Simulation summary

Compound  Space group  Method  Result
Na3SeO4F  I4/mcm  HSE  ΔE$_{f}$ -1.65 eV per atom
trigonal Be$_{2}$CdMgTe$_{4}$  P3m1  HSE  volumetric mass density 4.918 g/cm3; nearest-neighbor distance averaged over all atoms 2.570 Å; cell parameter a 4.244 Å; cell parameter along the c axis 14.40 Å; ⟨d$_{NN}$⟩ (Be site, 4-fold coordination) 2.532 Å